Q: What does HSE give for Ti2VO5 (C2/c)?
A: The Young's modulus in HSE06 is 225 GPa, the shear modulus in HSE06 is 87 GPa, the bulk modulus in HSE06 is 188 GPa and the Young's modulus over density is 50.7 GPa cm³/g.